1. Ag2SiS3 (space group Cmc21): r²SCAN shifted to the HSE06 gap refractive index along the a axis at 589 nm 2.57, refractive index n along [010] at λ = 589 nm 2.58, index of refraction along c at a wavelength of 589 nm 2.61
2. PdMgLaGe2 (space group I-4m2, No. 119): r²SCAN density of states at the Fermi level 0.27 per eV per atom
3. Pd3CeCs2F12 (space group R-3m, No. 166): r²SCAN minimum Pd–F interatomic distance 1.98 Å, minimum Ce–F interatomic distance 2.16 Å, minimum Cs–F interatomic distance 3.16 Å
4. antiperovskite BiCa3N (space group Pm-3m, No. 221): r²SCAN m_e* (DOS) 0.52 m_0, N_c at room temperature 9.3e+18 cm^-3, energy offset of the second conduction band from the first 0.00 eV, hole mass 0.28 m_0, hole density-of-states effective mass 0.54 m_0, valence band effective density of states N_v at room temperature 9.9e+18 cm^-3
5. SnCdPb2Cl8 (space group P2/m, No. 10): r²SCAN+rVV10 minimum Cd–Cl interatomic distance 2.63 Å, minimum Sn–Cl interatomic distance 2.80 Å, minimum Pb–Cl interatomic distance 2.87 Å
6. ZnTa2(P2O7)3 (space group P21/c): HSE computed E_gap 5.20 eV
7. NaC3H2O3N3·H2O (space group P-1): r²SCAN+rVV10 CB effective mass m_n* within the layers 5.3 m_0, m_e* (DOS) 7.3 m_0, N_c at room temperature 5e+20 cm^-3, energy offset of the second conduction band from the first 0.11 eV, hole mass 18 m_0, hole eff. mass (in-plane) 20 m_0
8. BaPdAuSn2 (space group P4/nmm): r²SCAN magnitude of e²qQ/h at the Pd site 10.6 MHz, Pd NQR frequency ν_NQR (highest line) 3.17 MHz
9. GdReH9 (space group P63/mmc): r²SCAN m_h* (ab plane) 10 m_0, hole effective mass along [001] 1.4 m_0
10. AgMg3Sc2 (space group Pmm2, No. 25): r²SCAN computed E_gap 0.00 eV
11. La7Y (space group Fm-3m): r²SCAN La–La nearest-neighbor distance 3.73 Å, minimum La–Y interatomic distance 3.73 Å
12. Tm2SrO4 (space group Pnma, No. 62): r²SCAN formation energy -3.74 eV atom⁻¹
13. Ba3Pd7In2 (space group R-3m): r²SCAN bulk elastic modulus 77 GPa
14. IrRuFeW (space group Pmmm, No. 47): r²SCAN largest sphere-integrated spin magnetic moment 2.63 Bohr magnetons
15. IrRuMnTa (space group F-43m, No. 216): r²SCAN on-site magnetic moment m_Mn 3.97 Bohr magnetons, on-site magnetic moment m_Ru 0.52 Bohr magnetons, on-site magnetic moment m_Ir 0.36 Bohr magnetons
16. MoCsO2F3 (space group Imma, No. 74): r²SCAN Cs-site V_zz 6.33 ×10²¹ V/m², cesium electric field gradient (EFG) asymmetry parameter 0.09, magnitude of e²qQ/h at the Cs site 0.525 MHz, Cs NQR frequency ν_NQR (highest line) 0.112 MHz, Mo-site V_zz -6.47 ×10²¹ V/m², molybdenum electric field gradient (EFG) asymmetry parameter 0.05
17. BaZnBe2B2O6F2 (space group P-3, No. 147): r²SCAN elastic stiffness constant C15 -12.7 GPa
18. La6SeBr8 (space group R-3, No. 148): r²SCAN+rVV10 unscreened Drude plasma frequency ħω_p 3.10 eV, minimum unscreened ħω_p over polarizations 0.27 eV, lowest plasmon energy 3.22 eV, width of the transparency window above the plasmon 0.00 eV, solar absorptance α_s (opaque) 52 %, light transmittance τ_v of a 10 nm layer 50 %
19. TmPmCl3 (space group C2/m, No. 12): r²SCAN+rVV10 minimum Tm–Cl interatomic distance 2.70 Å, minimum Pm–Cl interatomic distance 2.75 Å
20. MnSrF6 (space group R-3m, No. 166): r²SCAN+U minimum Mn–F interatomic distance 1.81 Å, minimum Sr–F interatomic distance 2.67 Å
21. Na2BaFeV2O8 (space group C2/m): r²SCAN+U Na-site V_zz -0.67 ×10²¹ V/m², sodium electric field gradient (EFG) asymmetry parameter 0.16, magnitude of e²qQ/h at the Na site 1.69 MHz, Na NQR frequency ν_NQR (highest line) 0.851 MHz, Ba-site V_zz -18.5 ×10²¹ V/m², barium electric field gradient (EFG) asymmetry parameter 0.03
22. AuTiF6 (space group C2/m): r²SCAN+U+rVV10 convex hull distance ΔE_hull 54 meV per atom, mass per unit volume 5.50 g cm⁻³, E_form (SOC) -2.568 eV atom⁻¹
23. V2TlRbO6 (space group C2/c, No. 15): r²SCAN per-atom electron population of the occupied V(3d) states 3.0, DOS-weighted average of E − E_VBM over occupied V 3d states -3.06 eV, per-atom electron population of the occupied O(2p) states 4.8, DOS-weighted average of E − E_VBM over occupied O 2p states -2.08 eV
24. MgZrTi2 (space group P4mm): r²SCAN average partial charge on magnesium by Bader partitioning 1.13 e, average partial charge on zirconium by Bader partitioning -0.66 e, average partial charge on titanium by Bader partitioning -0.23 e
25. LaNa3S3 (space group R-3, No. 148): r²SCAN+rVV10 convex hull distance ΔE_hull 64 meV per atom, cohesion energy 4.11 eV atom⁻¹, mass per unit volume 2.83 g cm⁻³
26. In6YSr5 (space group Immm, No. 71): r²SCAN reflectance at 450 nm 60 %, reflectance at 550 nm 59 %, reflectance at 633 nm 60 %, reflectance at 650 nm 60 %
27. BiSr3N (space group P63/mmc, No. 194): r²SCAN+rVV10 shear modulus 18.0 GPa, Young's modulus 46.0 GPa, Poisson ratio (ν) 0.28, mass per unit volume 5.55 g cm⁻³, bulk modulus 34.3 GPa, Ranganathan–Ostoja-Starzewski anisotropy index 3.9
28. LiScPu2S4 (space group P2/m): r²SCAN computed E_gap 0.00 eV
29. LaPd4Si12 (space group Im-3): r²SCAN real part of the relative permittivity at 633 nm 2.1, imaginary relative permittivity (2nk) at 633 nm 21
30. Re4Ge7 (space group P-4c2): r²SCAN m_e* (DOS) 4.2 m_0, N_c at room temperature 2.2e+20 cm^-3, energy offset of the second conduction band from the first 0.00 eV, hole mass 1.1 m_0, hole density-of-states effective mass 1.3 m_0, valence band effective density of states N_v at room temperature 3.6e+19 cm^-3
31. NdCl3·6H2O (space group P2/c, No. 13): r²SCAN+rVV10 elastic stiffness constant C44 6.9 GPa, elastic stiffness constant C55 10.3 GPa, elastic stiffness constant C66 12.4 GPa, elastic stiffness constant C15 4.0 GPa, elastic stiffness constant C25 1.4 GPa, elastic stiffness constant C35 -1.8 GPa
32. Zn9Cu2Y3 (space group Immm, No. 71): r²SCAN density of states at the Fermi level 0.49 per eV per atom